[r2SCAN+rVV10] a single W adatom on Cu(100) under 1.5% of biaxial compression (remark: functionals disagree on its spin): adatom–surface-atom exchange energy = -1.319 eV
[r2SCAN+rVV10] single molybdenum adatom on molybdenum (110) with germanium on a quarter of the top-layer lattice sites (remark: the added element's arrangement is assumed): adatom–surface-atom exchange energy = -1.551 eV
[RPBE] single Ru adatom on the Co_0.75Ti_0.25 top layer of Co(0001) (remark: the added element's arrangement is assumed): adatom–surface-atom exchange energy = -0.160 eV
[r2SCAN+rVV10] single Co adatom on the Ir(100) surface: adatom–surface-atom exchange energy = 0.818 eV
[r2SCAN+rVV10] single Ru adatom on the W_0.75Ag_0.25 top layer of W(110) (remark: the added element's arrangement is assumed): adatom–surface-atom exchange energy = -0.916 eV
[DFT-PBEsol] single Mo adatom on the Ru_0.75In_0.25 top layer of Ru(0001) (remark: the added element's arrangement is assumed): adatom–surface-atom exchange energy = -1.304 eV
[r2SCAN+rVV10] single Ru adatom on the Ta_0.75Sn_0.25 top layer of Ta(110) (remark: the added element's arrangement is assumed): adatom–surface-atom exchange energy = -1.100 eV